First-principles data

Crystal & Symmetry & Theory & Second-order elastic constant C44 [GPa] & VRH Poisson's ratio & Longitudinal acoustic velocity (polycrystalline average) [km/s] & v_t (polycrystal) [km/s] & Debye temperature from elastic constants [K] \\
\hline
TiP & Fm3̄m, no. 225 & DFT-r2SCAN & 65.92 & 0.237 & 7.901 & 4.639 & 614.5 \\